A gain peak (mostly the O-H stretch of hydrogen-bonded OH bonded to Si; the higher in wavenumber of 2 such) in the infrared difference spectrum (after less before, reacting groups only, field normal to the surface, 20 cm-1 line width) of the step Si-O-H* + HfCl4 → Si-O-HfCl3* + HCl (earlier: SiCl4 binds at O-H and loses Cl as HCl, then H2O replaces the grafted group's Cl with OH, releasing HCl (three times)) on α-cristobalite SiO$_{2}$(101) with a single-silanol density of 4.9 nm⁻² (cell covering 1.6 square nanometres) was studied in r2SCAN+rVV10 (remark: not checked against measurements; the product may have lower forms), where its infrared intensity gained (per cell, as that of one line of the same height) equals 52 km/mol.